Within HSE06 hybrid DFT, Cu2NiSiO4 in P2/m (-0.8% uniaxial strain along [001]) is found to have a maximum first-shell Cu–neighbour separation r_max of 1.852 Å and a mean lateral strain ε_lat of 0.279 %.

Li5AgCu4 in #65 (-2.25% uniaxial strain along [100]) was studied in r2SCAN meta-GGA, where its maximum first-shell Cu–neighbour separation r_max equals 2.653 Å and its mean lateral strain ε_lat equals 0.630 %.

Cu2GeS3 in #44 (-0.75% uniaxial strain along [010]) was studied in r2SCAN meta-GGA, where its maximum first-shell Cu–neighbour separation r_max equals 2.298 Å and its mean lateral strain ε_lat equals 0.209 %.

Within r2SCAN meta-GGA, HfRhNiCu in #47 (-0.8% biaxial strain in the (001) plane) is found to have a maximum first-shell Cu–neighbour separation r_max of 2.772 Å and a relative change in the (001) interplanar spacing of 0.822 %.

Within r2SCAN meta-GGA, Sr2CuO3 in Immm (+1% biaxial strain in the (010) plane) is found to have a maximum first-shell Cu–neighbour separation r_max of 1.956 Å and a relative change in the (010) interplanar spacing of -0.635 %.

Within r2SCAN meta-GGA, BaCu3O4 in Cmmm (+3% uniaxial strain along [001]) (remark: doubtful: two programs disagree under PBEsol) is found to have a maximum first-shell Cu–neighbour separation r_max of 1.932 Å.

CuSi in #71 (at 10 GPa) was studied in r2SCAN meta-GGA, where its maximum first-shell Cu–neighbour separation r_max equals 2.663 Å and its volumetric strain equals -6.687 %.

Within r2SCAN meta-GGA, RhCuTe4 in #10 (+1.6% uniaxial strain along [100]) is found to have a maximum first-shell Cu–neighbour separation r_max of 3.117 Å and a mean lateral strain ε_lat of -0.185 %.